Computed values

Calculations on an isolated slab with 6 metal-atom layers built from bulk ferroelectric Pca21 ZrO2 in the (001) orientation (polar axis c, 1×2 cell, 2 OH⁻ on the positive face and 2 H⁺ on the negative face, doped with 1 Sn for Zr per 53 Å² cell, dopants in the middle layers) with one-shot HSE06 on r2SCAN+rVV10 orbitals and geometries (remark: not checked against measurements) yield a solution energy (taking up rutile SnO2 and giving off monoclinic ZrO2) of 0.463 eV per Sn.